First-principles data

Crystal & Space group & Case & Theory & Result \\
\hline
BaPbAlTaO6 & F-43m & (100) surface & DFT (r2SCAN) & γ_surf 1.08 J m-2 \\
W₃ZnBi₄O₁₆ & Ccc2 & - & hybrid DFT (HSE06) & computed minimum direct band gap 3.31 eV \\
AlLa₃O & Pm3̄m & - & DFT (r2SCAN) & computed band gap Eg 0.00 eV \\
ZnHgMg₃₀Se₃₁ & Cm & - & derived from HSE06, and from the study of doping limits (r2SCAN+rVV10, against HSE06's band edges) & separation of the n-type and p-type Fermi-level pinning energies 0.42 eV \\
CdCl₂·H₂O & P1̄ & - & HSE06+D3 & computed band gap Eg 4.95 eV \\
SrPb4Bi5Cu5O10Se5 & P4/n & - & DFT (r2SCAN) & bulk elastic modulus 41 GPa \\
Bi₃SrRaK₃S₈ & R3̄m & - & r2SCAN+rVV10 & D_calc 4.87 g/cm³; decomposition energy ΔEd (compound minus competing phases) 10 meV/atom; cohesive energy (E_coh) 3.72 eV atom⁻¹ \\
Hg₂Pd₅Y & I4/mmm & (001) face & RPBE & RPBE ΔE_ads(*H) -0.04 eV \\
Ti₂Cs₂O₅ & C2/m & - & DFT (r2SCAN) & enthalpy of formation -2.90 eV atom⁻¹ \\
Hf₄Ca₃SrO₁₂ & Pmc2₁ & - & hybrid DFT (HSE06) & computed band gap Eg 6.06 eV \\
VCoNi2 & Cmcm & (001) surface & DFT (r2SCAN) & γ_surf 2.53 J m-2 \\
Hf₁₂CsB₁₆Sb₈ & P3̄m1 & - & r2SCAN+rVV10 & bulk elastic modulus 66 GPa \\